DFT results

Q: What does ωB97M-V/SMD//B3LYP-D4 give for the second transition state (TS2) of Al–P bond oxidation by H2O2 in water, AlCl2(H2O)–PH2 AlP model cluster (3 further explicit waters, etchant at 1 mol/L, multistep oxidation; at this point: Al-O forms)?
A: The Al–P(leaving group) Wiberg bond index is 0.46, the IAO net charge q(Al) of the central atom is 1.09 e, the IAO charge q(P) of the leaving atom is 0.22 e and the Al-O WBO (bond being formed) is 0.08.

Q: What does ωB97M-V/SMD//B3LYP-D4 give for the second intermediate along the pathway by which H3PO4 breaks the Al–P bond of Al(OH)2(H2O)-PH2 (a cluster representing AlP) in water (3 further explicit waters, etchant at 1 mol/L, a path on which the metal first binds the new group; at this point: with the bond whole and a new group other than water on the metal)?
A: The Al–P(leaving group) Wiberg bond index is 0.81, the IAO net charge q(Al) of the central atom is 1.28 e and the IAO charge q(P) of the leaving atom is -0.37 e.